First-principles data

r2SCAN meta-GGA run on ZrSi2 (space group Cmcm), Ca on Si's site, the lowest of the inequivalent sites finished: net Bader charge of calcium = 1.20 e, magnetic moment on the Ca atom = 0 μB, relaxation volume ΔV_rel = 15.1 Å^3, shortest Ca-Si interatomic distance = 2.78 Å, shortest Ca-Zr interatomic distance = 2.98 Å
r2SCAN meta-GGA run on CaF2 (space group Fm-3m), nearest-neighbor H_i–Na_Ca pair, charge 0, atom: Ca with 8 F at 2.24 to 2.48 Å and 1 H at 2.31 Å, 2.3 Å from the defect finished: ground-state q_Bader(Ca) = 1.68 e, change in Ca Bader charge relative to the perfect crystal = -0.01 e
r2SCAN meta-GGA run on an extra Ca atom in phosphosilicate glass with one P to eight Si, charge +1, mean over cells' lowest sites (remark: the glass is a bond-switching model; charge or spin leaves the guest in some cells) finished: Q_B(Ca) = 1.68 e, spin moment of the whole cell (N↑ − N↓) = 1 μB
r2SCAN meta-GGA run on Ca atom inserted into amorphous La2Si2O7, charge state q = +2, lowest-energy site per supercell, averaged over supercells (remark: a learned potential made the glass) finished: Q_B(Ca) = 1.64 e, spin moment of the whole cell (N↑ − N↓) = 0.0 μB
r2SCAN meta-GGA run on β-Ga2O3 (space group C2/m), nearest-neighbor H_i–Ca_Ga pair, charge 0, on the Ga site with 6 O at 1.94 to 2.07 Å, atom: Ca with 6 O at 2.15 to 2.32 Å, part of the defect finished: ground-state q_Bader(Ca) = 1.57 e
r2SCAN meta-GGA run on GaN, nearest-neighbor Ga_i–Ca_Ga pair, charge 0, atom: Ca with 4 N at 2.21 to 2.26 Å, part of the defect finished: ground-state q_Bader(Ca) = 1.44 e